Computed values

## Rb2CuAuH6 (I4/mmm)
r2SCAN results
zz component of the Au electric-field-gradient tensor in its principal axis system: 86.1 ×10²¹ V/m²
Au quadrupolar asymmetry parameter ηQ: 0.00
modulus of the gold nuclear quadrupole coupling e²Qq/h: 1139 MHz
Au NQR frequency ν_NQR (highest line): 570 MHz

## Br₆InIr (#5)
r²SCAN+rVV10 results
zz component of the Ir electric-field-gradient tensor in its principal axis system: -1.37 ×10²¹ V/m²
Ir quadrupolar asymmetry parameter ηQ: 0.78

## Ca₂Ir₃V (#194)
r2SCAN results
zz component of the Ir electric-field-gradient tensor in its principal axis system: 35.3 ×10²¹ V/m²
Ir quadrupolar asymmetry parameter ηQ: 0.46
modulus of the iridium nuclear quadrupole coupling e²Qq/h: 696 MHz
Ir NQR frequency ν_NQR (highest line): 360 MHz

## AuNRuSr₂ (#123)
r2SCAN results
zz component of the Au electric-field-gradient tensor in its principal axis system: 5.89 ×10²¹ V/m²
Au quadrupolar asymmetry parameter ηQ: 0.00
modulus of the gold nuclear quadrupole coupling e²Qq/h: 77.9 MHz
Au NQR frequency ν_NQR (highest line): 39.0 MHz

## TlIr(SO4)2 (P-3)
r2SCAN results
zz component of the Ir electric-field-gradient tensor in its principal axis system: -4.07 ×10²¹ V/m²
Ir quadrupolar asymmetry parameter ηQ: 0.00
modulus of the iridium nuclear quadrupole coupling e²Qq/h: 80.3 MHz
Ir NQR frequency ν_NQR (highest line): 40.1 MHz

## Pt₉Sn₂Ta (#123)
r2SCAN results
zz component of the Ta electric-field-gradient tensor in its principal axis system: -2.19 ×10²¹ V/m²
modulus of the tantalum nuclear quadrupole coupling e²Qq/h: 168 MHz
Ta NQR frequency ν_NQR (highest line): 36.0 MHz

## GaIr₂Y₂ (#71)
r2SCAN results
zz component of the Ir electric-field-gradient tensor in its principal axis system: -37.3 ×10²¹ V/m²
Ir quadrupolar asymmetry parameter ηQ: 0.79
modulus of the iridium nuclear quadrupole coupling e²Qq/h: 737 MHz
Ir NQR frequency ν_NQR (highest line): 405 MHz

## At₄AuKO₁₂ (#5)
r2SCAN results
zz component of the Au electric-field-gradient tensor in its principal axis system: 16.4 ×10²¹ V/m²
Au quadrupolar asymmetry parameter ηQ: 0.16

## Au₂Ba₈PdPt (#10)
r2SCAN results
zz component of the Pt electric-field-gradient tensor in its principal axis system: 5.16 ×10²¹ V/m²
Pt quadrupolar asymmetry parameter ηQ: 0.78

## Ag₄Ba₃Ca₂ (#12)
r2SCAN results
zz component of the Ca electric-field-gradient tensor in its principal axis system: 3.82 ×10²¹ V/m²
Ca quadrupolar asymmetry parameter ηQ: 0.25
modulus of the calcium nuclear quadrupole coupling e²Qq/h: 3.76 MHz
Ca NQR frequency ν_NQR (highest line): 0.801 MHz

## ordered PtCd₀.₅Zn₀.₅ (#123)
r2SCAN results
zz component of the Pt electric-field-gradient tensor in its principal axis system: 14.9 ×10²¹ V/m²
Pt quadrupolar asymmetry parameter ηQ: 0.00

## B₂Ca₃IrNi₆ (#166)
r2SCAN results
zz component of the Ir electric-field-gradient tensor in its principal axis system: -36.6 ×10²¹ V/m²
Ir quadrupolar asymmetry parameter ηQ: 0.00